DFT results

We ran TASK on near-interfacial H_i defect in an a-ZrO<sub>2</sub>/a-Al<sub>2</sub>O<sub>3</sub> stack (on the a-Al<sub>2</sub>O<sub>3</sub> side, 2.7 Å from interface 1, bonds: 1 O at charge +1, 1 Al at charge -1) (remark: one site in one model; shallow levels aren't counted) and found that its equilibrium trap charge state with E<sub>F</sub> at E<sub>v</sub> of a-ZrO<sub>2</sub> is 1 e and its defect charge state with the Fermi level at the conduction band edge of amorphous ZrO<sub>2</sub> is -1 e.
We ran ωB97M-V//ωB97X-D3(BJ) on gaseous AuCl(PF3) (name: chloro(trifluorophosphine)gold) (remark: not checked against measurements) and found that its VIE is 10.35 eV, its ionization energy (adiabatic) is 10.20 eV, its vertical electron affinity (VEA) is 0.23 eV, its electron affinity (adiabatic) is 0.97 eV and its vertical detachment energy of the anion is 3.67 eV.
When an ordered monolayer of the thiol C4H10S (R-SH → RS* + ½ H2, R = butyl) on bare Ag(111) (5.56 molecules per nm², 2 per cell) is calculated with r²SCAN+rVV10 on rev-vdW-DF2 geometries (remark: this kind of calculation missed its lab check; without the metal adatoms that real thiolates bind; such changes were mostly too negative), the ΔΦ is -0.86 eV.
When Pt_Te in free-standing monolayer 2H-MoTe<sub>2</sub> is calculated with HSE06 (remark: such values missed their lab check), the trap level E<sub>t</sub> − E<sub>v</sub> (0/+1) is -0.08 eV, the donor ionization energy (0/+1) is 1.64 eV, the position of the +1/0 defect transition level relative to E<sub>vac</sub> is -5.29 eV, the acceptor ionization energy (-1/0) is 1.23 eV, the trap depth E<sub>c</sub> − E<sub>t</sub> (-1/0) is 0.34 eV and the position of the 0/-1 defect transition level relative to E<sub>vac</sub> is -3.99 eV.
We ran r²SCAN+rVV10 on atomic Cl adsorbed on bare NiO(100) (coverage 0.73 per nm²) (remark: no Hubbard U) and found that its net charge of the adsorbed species by Bader partitioning is -0.66 e, its adsorption-induced change in vacuum level, ΔE<sub>vac</sub> is 0.98 eV and its absolute Hirshfeld spin moment of the adsorbate is 0.03 Bohr magnetons.
We ran rev-vdW-DF2//r²SCAN+rVV10 on the reaction Mg* + PEt3(g) → Mg(PEt3)* at a top Mg atom (originally bonded to 5 Cl) on (10-14) MgCl<sub>2</sub> (lateral cell area of 1.56 nm²) (remark: not checked against measurements) and found that its reaction energy for uptake of the ligand is -1.18 eV.
We ran binary-encounter-Bethe (BEB) theory on Hartree-Fock orbitals with an ωB97M-V threshold on gaseous InCl2(NMe2) (name: dichloro(dimethylamido)indium) (remark: not checked against measurements) and found that its Maxwellian electron-impact ionization rate coefficient at T<sub>e</sub> = 2 eV is 4.3e-16 m³/s, its Maxwellian electron-impact ionization rate coefficient at T<sub>e</sub> = 3 eV is 3.3e-15 m³/s, its Maxwellian electron-impact ionization rate coefficient at T<sub>e</sub> = 5 eV is 2.2e-14 m³/s and its Maxwellian electron-impact ionization rate coefficient at T<sub>e</sub> = 10 eV is 1.1e-13 m³/s.
When an O atom (neighbours Ga at 1.88 Å (which has 3 O), Zn at 2.08 Å (4 O), In at 2.18 Å (5 O), In at 2.48 Å (6 O); 2.57 Å from the defect) at an O vacancy holding one H (charge +1; as H on metal; the missing O was bonded to 2 Ga and 1 Zn; nearest metals Ga at 1.7 Å, Ga at 1.9 Å, Zn at 2.3 Å, Ga at 3.6 Å and In at 3.8 Å) in InGaZnO<sub>4</sub> (amorphous, low density, 4.75 g/cm³) is calculated with HSE06 on r²SCAN geometries (remark: such values missed their lab check; a learned potential made the glass), the oxygen-17 quadrupolar coupling C_Q is 3.50 MHz and the EFG asymmetry parameter η is 0.86.
We ran r²SCAN + transition-state theory with a kT/h prefactor on missing O atom near the interface of amorphous SiO<sub>2</sub> with amorphous InGaZnO<sub>4</sub>, atomistic model 2 (1.8 Å into the amorphous SiO2 from interface 1, total charge 0, reaction: Si-Si + H2 → Si-H + H-Si) (remark: one path at one site in one model; not checked against measurements) and found that its lg(k<sub>f</sub>/s⁻¹), ZPE-corrected, at 125 °C is -6.8, its lg(k<sub>f</sub>/s⁻¹), ZPE-corrected, at 400 °C is 1.5, its log10(k<sub>reverse</sub> [s⁻¹]) at 125 °C, incl. ZPE is -28.3 and its log10(k<sub>reverse</sub> [s⁻¹]) at 400 °C, incl. ZPE is -11.3.
When Cd dissolved interstitially in low-k organosilicate glass (SiCOH) with two CH3 groups for every three Si (q = +2, midgap Fermi level, mean over the most stable site in each supercell) is calculated with PBEsol on r²SCAN geometries (remark: not checked against measurements; the glass is a bond-switching model), the solution energy with bulk cadmium as the reference state is 3.63 eV and the solution energy relative to a free Cd atom is 2.43 eV.
When adsorbed SiCl<sub>4</sub> on an unsupported MoS<sub>2</sub> monolayer (molecularly adsorbed at 0.72 per nm²) is calculated with RPA@PBEsol//r²SCAN+rVV10 (remark: not checked against measurements), the adsorbate binding energy E<sub>b</sub> (more negative = stronger binding) is -0.33 eV.
We ran LAK on YIrSn (space group Pnma) (geometry optimized at the r²SCAN level, axis convention b < a < c) and found that its ρ₀λ product along a (constant mean free path approximation) is 13.2 ×10⁻¹⁶ Ω m², its b-axis ρ₀λ figure of merit in the constant-mean-free-path approximation is 16.3 ×10⁻¹⁶ Ω m², its c-axis ρ₀λ figure of merit in the constant-mean-free-path approximation is 31.9 ×10⁻¹⁶ Ω m² and its resistivity-mean free path product ρλ in the constant-λ approximation (from the orientationally averaged conductivity) is 17.8 ×10⁻¹⁶ Ω m².
We ran B2GP-PLYP-D3(BJ)//ωB97X-D3(BJ) on SbF<sub>4</sub>⁺ formation from gas-phase SbF<sub>5</sub> (e⁻ + SbF<sub>5</sub> → SbF<sub>4</sub>⁺ + F + 2e⁻) (remark: not checked against measurements) and found that its thermochemical threshold at 0 K is 14.07 eV.
When LuPdAl (space group P-62m) (crystal structure from r2SCAN) is calculated with PBEsol + Boltzmann transport with a constant mean free path (remark: not checked against measurements), the transverse orbital magnetoresistance Δρ/ρ at Bλ = 100 T nm (averaged over three axes) is 2.4 %, the transverse orbital magnetoresistance Δρ/ρ at Bλ = 1000 T nm (averaged over three axes) is 56 %, the longitudinal orbital MR (three-axis average, field × mean free path = 100 T nm) is 1.3 % and the longitudinal orbital MR (three-axis average, field × mean free path = 1000 T nm) is 25 %.
When a Zn atom (bonded to 4 O; 2.43 Å from the defect) at interstitial H (charge -1; as a hydroxyl; nearest metals Zn at 2.4 Å, Zn at 2.4 Å, Zn at 2.6 Å, Zn at 2.8 Å and Zn at 2.9 Å) in amorphous oxide of In and Zn in the atomic ratio 1:5 is calculated with LAK on r²SCAN geometries (remark: such values missed their lab check; a learned potential made the glass; it may ionize in a larger cell; metals trap two of the electrons, and in HSE06 such forms are almost never as stable as charge +1; includes a lasting rearrangement of the glass), the ⁶⁷Zn quadrupole coupling constant (C_Q) is 14.0 MHz.
When an O vacancy holding one H in amorphous In-Ga-Zn oxide (In:Ga:Zn = 5:1:3) (charge +1, with H bonded to Zn at 1.62 Å, In at 2.00 Å, In at 2.44 Å, and 2.58 Å from the nearest O) is calculated with r2SCAN (remark: a learned potential made the glass; this method's wavenumbers just missed their lab check), the highest H vibrational frequency in the harmonic approximation is 1606 1/cm and the net Bader charge of H is -0.46 e.
When Cl at the coincidence interface of Cu(111) with N-terminated TiN(111) (one solute atom per 0.66 nm², matched at 4:3 surface cells, rotated by 30°, TiN strained by -2.4% and -2.4%) is calculated with PBEsol (remark: the same calculation in r2SCAN missed its lab check; an idealized interface, with no sites tried inside the TiN), the change in ideal work of separation per segregant atom, Rice-Wang thermodynamic model, segregant on the TiN fracture surface (negative if embrittling) is -2.83 eV.
When the reaction [C2F3O2]* + HfCp(NMe2)3 → NMe2* + [C2F3O2]Hf(C5H5)(NMe2)2* (HfCp(NMe2)3 = (cyclopentadienyl)tris(dimethylamido)hafnium) at a full inhibitor layer of CF3COOH (bound by CF3COOH + OH* → C2O2F3* + H2O; 4.2 per nm²) on a-HfO<sub>2</sub> (6.7 OH/nm²) (lateral cell area: 1.19 nm²) is calculated with rev-vdW-DF2//r²SCAN+rVV10 (remark: not checked against measurements; an unconfirmed saddle; one patch of a glass that a learned potential made), the TS energy relative to separated reactants is 0.86 eV and the E<sub>a</sub> from the adsorbed state is 1.42 eV.
We ran HSE06 (relaxed in HSE06) on O-site vacancy in amorphous quaternary In–Ga–Zn–O, In:Ga:Zn = 2:3:1 (remark: a learned potential made the glass; probably too shallow; leaves out levels buried in the valence band; some of its traps are shallow in r2SCAN, and may ionise in a larger cell) and found that its σ of the occupied KS defect level over sites, charge 0 is 0.44 eV.
We ran rev-vdW-DF2 on the step from cyclo[C(CHCH<sub>3</sub>)CHCHCHCH]* and O* (initial state) to cyclo[C(CHCH<sub>2</sub>)CHCHCHCH]* and OH* (final state) on the Mo(110) facet and found that its breaking C-H bond distance at the TS is 1.60 Å, its transition-state H–O distance for the bond being formed is 1.22 Å, its magnitude of the imaginary frequency at the transition state in the rigid-slab approximation is 1315 1/cm, its net Bader charge of the adsorbate at the transition state is -2.04 e and its change in forward activation energy on including zero-point energy is -0.15 eV.
We ran transition-state theory on HSE06-D3(BJ)//r²SCAN+rVV10 on the reaction O-H* + WCl5 → O-WCl4* + HCl at a full inhibitor layer of bis(dimethylamino)dimethylsilane (bound by SiMe2(NMe2)2 + H* → SiC4H12N* + C2H7N; 1.8 per nm²), less one molecule per cell, on a-Al<sub>2</sub>O<sub>3</sub> (7.2 OH/nm²) (lateral cell area 1.11 nm², under 10 Pa of gas) (remark: not checked against measurements; one patch of a glass that a learned potential made; the slab has a lower form; with estimated vibrations) and found that its Arrhenius activation energy of the reaction from the adsorbed state at 400 °C is 0.62 eV, its log10 of the surface reaction rate constant relative to the adsorbed state, k in s⁻¹, T = 400 °C is 9.2, its decadic logarithm of the reverse reaction rate constant, k in s⁻¹, at 400 °C is 6.8 and its log10 of the reactive sticking probability at 400 °C is 0.0.
When the rutile polymorph of TiO<sub>2</sub> (coherent (001) epitaxy on RhO<sub>2</sub>, no misfit relaxation, film symmetry P42/mnm) is calculated with r²SCAN+rVV10 (remark: not checked against measurements), the calculated energy gap is 2.25 eV.
When a vacuum-separated Hf<sub>0.5</sub>Zr<sub>0.5</sub>O<sub>2</sub> (100) slab containing 6 cation layers and constructed from the monoclinic structure (space group P21/c) (alternating Hf and Zr planes, 1 H<sub>2</sub>O adsorbed per 27 Å² cell on each surface) is calculated with r²SCAN+rVV10 (remark: not checked against measurements; sensitive to the arrangement of H; the k-mesh can miss a band edge), the mean IE of the two faces is 6.95 eV, the electron affinity referenced to the mean vacuum level of the two surfaces is 2.55 eV and the calculated energy gap (counting any surface states) is 4.39 eV.
We ran r²SCAN+rVV10 on polar orthorhombic (Pca21) HfO2 with La on 3.12% of the cation sites and F on 1.56% of the anion sites (stress-free, one quasi-random Hf31LaO63F cell, lowest unconstrained path found for polarization reversal in 32 formula units) and found that its volume per cation at the transition state is 33.30 Å3 and its calculated energy gap (at the transition state) is 4.92 eV.
We ran LAK on FeB-type YNi (r2SCAN-optimized geometry with lattice parameters b < c < a) and found that its G/A (ballistic) across (111) is 0.519 ×10¹⁵ S/m².
When the reaction Mg-O + H2O → Mg-OH + H-O of one molecule with one Mg-O bond in a-MgSiO<sub>3</sub> (at one 1.97 Å bond picked for a low transition state and for a low product, with the attacked Mg bonded to 4 O, and the leaving O to 1 Si and 2 Mg at angles of 91° and 141° to the bond) is calculated with PBE0-D3(BJ) on r²SCAN+rVV10 geometries (remark: a learned potential made the glass; the attacked bond doesn't fully break), the calculated Γ-point electronic gap of the cell in the reaction's final state is 6.66 eV.
We ran r2SCAN on a Zn atom (bonded to 4 O; 3.11 Å from the defect) at interstitial H (charge +1; as a hydroxyl; nearest metals Zn at 2.5 Å, Zn at 2.5 Å, Zn at 2.5 Å, In at 2.6 Å and Zn at 3.1 Å) in amorphous mixed oxide of indium, gallium and zinc in the atomic proportions 1:3:6 (remark: not checked against measurements; a learned potential made the glass; without the cell's charged background, about 0.2 eV higher per unit of positive charge; with the core hole its sign may differ) and found that its Zn 1s binding energy shift without final-state effects, relative to the Zn average in the defect-free film is -0.03 eV and its initial-state Zn 1s core-level binding energy shift relative to the same atom in the defect-free structure is 0.01 eV.
We ran transition-state theory on HSE06-D3(BJ)//r²SCAN+rVV10 on the reaction AlH3(NMe3) → AlH3* + NMe3 (AlH3(NMe3) = trihydrido(trimethylamine)aluminium) on a-Si<sub>3</sub>N<sub>4</sub> with an areal density of 4.3 per nm² for NH<sub>2</sub> and 4.3 per nm² for NH (lateral cell area 1.16 nm², under 10 Pa of gas) (remark: r2SCAN+rVV10 missed its lab check on sticking probabilities; its edge-sharing tetrahedra may be unusually reactive; one patch of a glass that a learned potential made; the saddle may be that of another motion; the slab has a lower form) and found that its Arrhenius activation energy of the reaction from the adsorbed state at 250 °C is 0.34 eV, its log10 of the surface reaction rate constant relative to the adsorbed state, k in s⁻¹, T = 250 °C is 10.5, its decadic logarithm of the reverse reaction rate constant, k in s⁻¹, at 250 °C is 10.6 and its log10 of the reactive sticking probability at 250 °C is 0.0.
We ran HSE06 on DB_In (back bonds to 2 P + 1 O) near the Al<sub>2</sub>O<sub>3</sub>/InP interface on the In-terminated (001) face of InP (bottom cation-terminated (001) InP/Al<sub>2</sub>O<sub>3</sub> interface #2, site 0.3 Å into InP) (remark: one site in one model; one charge is only metastable; this method failed its lab check on Si and SiC) and found that its energy of the 0/-1 transition level relative to the valence-band edge of InP is 1.57 eV, its E<sub>CBM</sub>(InP) − ε(0/-1) is -0.24 eV, its ε(0/-1) − E<sub>VBM</sub>, a-Al<sub>2</sub>O<sub>3</sub> is 2.87 eV and its E<sub>CBM</sub>(a-Al<sub>2</sub>O<sub>3</sub>) − ε(0/-1) is 2.56 eV.
When the interface between bcc W(110) and fcc Cu(111) containing 3 oxygen atoms per square nanometer (written bottom/top, 14:18 surface unit cells matched, mismatch strain up to 1.3%, each crystal twisted by 6° from the previous one (close-packed rows)) is calculated with PBEsol + Landauer transport (remark: the same calculation in r2SCAN missed its lab check on sharp joins of pure metals; an idealized interface), the area-normalized resistance is 1.59 fΩ m², the mean electron reflectivity seen from the lower W is 56.5 %, the mean reflection coefficient for electrons arriving from the top Cu layer is 65.6 % and the ballistic Landauer conductance per unit area is 0.3842 ×10¹⁵ S/m².
When a Ga atom (bonded to 4 O; to 5 O without the defect; 3.57 Å from the defect) at interstitial H (charge +1; as a hydroxyl; nearest metals In at 2.6 Å, In at 2.6 Å, In at 2.9 Å, In at 3.2 Å and Ga at 3.4 Å) in amorphous oxide of In and Ga in the atomic ratio 2:1 is calculated with r2SCAN (remark: such values missed their lab check; a learned potential made the glass), the ⁷¹Ga C_Q is 24.0 MHz and the EFG asymmetry parameter η is 0.59.
We ran r2SCAN on Ir (space group Fm-3m) (stretched along [110], otherwise unconstrained) and found that its volume strain ε<sub>V</sub> in tension at ε = 1% is 0.5 %, its volume strain ε<sub>V</sub> in tension at ε = 2.5% is 1.3 %, its volume strain ε<sub>V</sub> in tension at ε = 5% is 2.6 % and its volume strain ε<sub>V</sub> in tension at ε = 7.5% is 3.6 %.